DFT results

Zr3Te2S [R32, No. 155] / PBE / calculated HOMO-LUMO energy gap ΔE_HL 0.000 eV
Mg2SnSiN4 [I-4, No. 82], Ga(Si), +3% biaxial strain in the (001) plane, 1/4 doping / PBEsol / substitutional energy 4.06 eV
MoSeTe [P2_1/m, No. 11], ultrathin sheet, N = 5 layers / LDA / density of states N(E) averaged over approximately E_F ± 0.2 eV 0.369 states/eV per atom
Pb3Sn2S4Se [R3m], (11-20) surface, 6.4 Å film / PBE / calculated band gap 0.52 eV
gold sesquioxide [Fdd2, No. 43], N(O) (2-fold site), dopant: N, 5.56% / PBE / net spin magnetisation per cell 1 μB / largest on-site spin moment 0.581 μB
Mg2TiSiO6 [Cm], neutral O vacancy (next to 1 Si), 30-atom cell, from the pure elements / PBEsol (remark: doubtful: it includes the strain energy of another functional's geometry) / E_f 5.79 eV
rock salt hafnium(III) nitride [Fm-3m, No. 225] / LDA / density of states N(E) averaged over approximately E_F ± 0.2 eV 0.296 states/eV per atom / ⟨v_F⟩ 11.12 10⁵ m/s
Ca2SnPCl3 [P4/mmm], Se substituting for P, 1 in 4 / PET-OMat-S (machine-learned potential) / substitutional energy -0.76 eV